First-principles data

DFT-LDA run on anatase-phase TiO2/GeO2 superlattice with (001) interfaces, alternating layers 2 and 2 cation planes thick, no external stress, P21/m structure, ideal anatase setting with a ≤ b (remark: not checked against measurements) finished: a = 3.661 angstrom, lattice parameter b = 3.696 angstrom, cell length c = 9.483 angstrom, formula unit volume V_fu = 32.07 Å³, maximum deviation of the cell angles from 90° = 1.6 °
r2SCAN meta-GGA run on zinc blende AlN with Mg on 4.17% of the cation sites and Hf on 4.17% of the cation sites, stress-free, one quasi-random Al44Mg2Hf2N48 cell (remark: not checked against measurements) finished: lattice constant a = 4.408 angstrom
r2SCAN meta-GGA run on wurtzite AlN with La on 16.7% of the cation sites, (0001) film at -1% biaxial strain, one quasi-random Al40La8N48 cell (remark: not checked against measurements) finished: lattice constant a = 3.218 angstrom, c-axis length = 5.235 angstrom
DFT-LDA run on zinc blende Al0.67Sc0.33N doped with 12.5% Gd on the cation sites, 0 GPa, Al26Sc16Gd6N48 quasirandom supercell, single configuration (remark: not checked against measurements) finished: lattice constant a = 4.603 angstrom
HSE06 hybrid DFT run on wurtzite Zn0.67Mg0.33O with Ga on 12.5% of the cation sites and compensating vacancies on 6.25% of the cation sites, stress-free, one quasi-random Zn23Mg16Ga6O48 cell (remark: not checked against measurements) finished: lattice constant a = 3.261 angstrom, c-axis length = 5.120 angstrom
r²SCAN+rVV10 run on layered hexagonal AlN (layers constrained to be planar) with 25% of the cations replaced by In atoms that fill adjacent basal planes one after another, variable-cell relaxation to zero stress, Al36In12N48 supercell (remark: not checked against measurements) finished: lattice constant a = 3.438 angstrom, c-axis length = 4.380 angstrom
r²SCAN+rVV10 run on Lu-doped rutile TiO2 with 2 Lu replacing Ti and 1 O vacancy per 12 formula units, stress-free Pm cell, most stable ordering found, in the frame of the ideal rutile cell with a ≤ b (remark: not checked against measurements; the rutile cell can't hold a distortion that may lower it) finished: a = 4.655 angstrom, lattice parameter b = 4.655 angstrom, cell length c = 3.058 angstrom, formula unit volume V_fu = 33.08 Å³, maximum deviation of the cell angles from 90° = 3.4 °
r²SCAN+rVV10 run on Ruddlesden-Popper phase Sr4Ti3O10, (001) film at -0.5% biaxial strain, space group Cmce, the ideal Ruddlesden-Popper cell's axes a ≤ b (remark: not checked against measurements) finished: a = 3.874 angstrom, lattice parameter b = 3.874 angstrom, cell length c = 28.178 angstrom, formula unit volume V_fu = 211.43 Å³, average M–X–M angle between connected octahedra = 177.0 °